Computed values

r²SCAN predicts that GaBN2 (Aem2) has a calculated minimum direct band gap of 3.748 eV. r²SCAN gives CO2 (C2/c) (at 1.5 gigapascals) a calculated minimum direct band gap of 7.379 eV. BEEF-vdW predicts that BiPOS2 (P4/nmm) has a calculated minimum direct band gap of 0.284 eV. optB86b-vdW gives Pb4H6Cl10Si4 (P-1) a calculated minimum direct band gap of 2.386 eV.